Simulation summary

PBEsol predicts that Pb3ZrTi2O9 (lead zirconium titanium oxide) [Pmm2, orthorhombic] ((001) biaxial strain, ε = +1%) has a longest Ti–neighbour distance in the first coordination sphere of 2.028 Å and an out-of-plane strain normal to (001) of -1.724 %. PBEsol gives Sr4ZrTi3O12 (strontium zirconium titanium oxide) [Pmmm, orthorhombic] (at 6 GPa) a longest Ti–neighbour distance in the first coordination sphere of 1.967 Å and a volume change of -3.104 %.